Calculated properties

Calculations on Cu Σ5 (001) twist GB (fcc) with Ag (substituting on the most open Cu site, one solute atom per 0.64 nm²) with DFT (r2SCAN) (remark: this method missed its lab check) yield a segregation energy from a substitutional site in bulk Cu (negative if bound) of -0.52 eV.
Calculations on Mn at the coincidence-site interface joining Cu(001) to TiN(001) (substituting for Cu 0.9 Å from the interface plane, one solute atom per 0.83 nm², matched at 13:9 surface cells, rotated by 33.7°, TiN strained by 1.5% and 1.5%) with DFT (r2SCAN) (remark: not checked against measurements; an idealized interface, with no sites tried inside the TiN) yield a segregation energy from a substitutional site in bulk Cu (negative if bound) of -0.49 eV.
With DFT (PBEsol), we obtain for Hf at the coincidence interface of Cu(111) with Ru(0001) (one solute atom per 0.72 nm², matched at 13:12 surface cells, rotated by 16.1°, Ru strained by -2.7% and -2.7%) (remark: not checked against measurements; an idealized interface, with no sites tried inside the Ru) a segregation energy from a substitutional site in bulk Cu (negative if bound) (most stable site) of -0.91 eV.
With RPBE, we obtain for Si at the Cu/TaN coincidence phase boundary, (111) plane of Cu against the Ta-terminated (0001) plane of WC-type TaN (one solute atom per 0.66 nm², matched at 4:3 surface cells, rotated by 30°, TaN strained by -0.6% and -0.6%) (remark: not checked against measurements; an idealized interface, with no sites tried inside the TaN) a segregation energy from a substitutional site in bulk Cu (negative if bound) (most stable site) of -0.54 eV.